Simulation summary

- GaP (gallium phosphide), nearest-neighbor Si$_\text{Ga}$–Si$_\text{Ga}$ pair, charge +1, C2v symmetry: RPBE at r²SCAN's lattice mean distance from Si to 4 P neighbours (for the other of the defect's two Si, 64-site cell, one k-point) 2.284 Å, mean distance from Si to 4 P neighbours (for one of the defect's two Si, 64-site cell, one k-point) 2.284 Å